Simulation summary

At the LDA (VWN) level, GeO2 in I41/amd (remark: doubtful: it includes the strain energy of another functional's geometry) shows a relative energy (rutile phase = 0) of 87.80 meV atom⁻¹. According to SevenNet-l3i5 (machine-learned potential), LiAlTe2 in R-3m (remark: without LO-TO splitting) has a top zone-centre optical mode of 253 1/cm. According to SevenNet-l3i5 (machine-learned potential), FeVO3 in R3c has an atomic volume of 10.5 Å³/atom. At the EAM (force field) level, TiTaAl6 in Cmmm (-3% (001) biaxial strain) (remark: doubtful: it relaxed to a cell whose proportions differ from the given one's by over 8%) shows an atomic volume of 16.4 Å³/atom. According to SevenNet-0 (machine-learned potential), Na2TaNbO6 in R-3 (remark: without LO-TO splitting) has a top zone-centre optical mode of 899 1/cm. According to PBEsol, Fe4Ni in Fmmm (+1% (001) biaxial strain) has a longest Fe–X distance (X = first-shell neighbor) of 2.437 Å and an out-of-plane strain ε_⊥ for the (001) orientation of -0.781 %. At the PBE+D3(BJ) level, NbW3S8 in Pmm2 (+1.2% [001] uniaxial strain) shows an atomic volume of 17.8 Å³/atom. According to r²SCAN, Ti2PtPdSi2 in Pmn21 (+1.2% uniaxial strain along [001]) has a total energy per atom referenced to zero strain of 1.740 meV atom⁻¹ and a stress along the uniaxial loading direction (positive for tension) of 3.215 GPa.